With r²SCAN, we obtain for tetragonal Ge3Ru2 a cell parameter a of 5.740 angstrom, a c-axis lattice parameter of 9.275 angstrom, a D_calc of 9.130 g/cm³ and a mean nearest-neighbour distance of 2.413 angstrom. Experimentally, it has a = 5.709 Å (tetragonal Ru2Si3 type, x-ray diffraction). Experimentally, Ge3Ru2 (orthorhombic, Pbcn) has a density of 9.23 g/cm³.

Calculations on an ultrathin sheet of BrClGe4P2 (+3% in-plane uniaxial strain perpendicular to the shortest lattice vector) with GGA-PBEsol (remark: doubtful) yield a reciprocal of the direction-averaged inverse hole effective mass of 2.385 m_e.

With LDA, we obtain for CoGa8Y2 [P4/mmm] an electronic DOS in a window of about ±0.4 eV centered on the Fermi energy of 0.363 states/eV per atom.

With optB88-vdW, we obtain for N5Nb4Ta [C2/m] (under 10 GPa pressure) an electronic DOS in a window of about ±0.2 eV centered on the Fermi energy of 0.400 states/eV per atom.